r²SCAN+U run on Ti8O13 (No. 148) finished: calculated band-gap energy = 1.05 eV